crystal, symmetry, system, method, mean atomic volume [Å³/atom]
tetragonal BaCdPt2Al, I-4m2, -, HSEsol, 21.8
triclinic Cd2SnPbGe2P2As2, P1, "(100) biaxial strain, ε = +1.6%", PBEsol, 24.3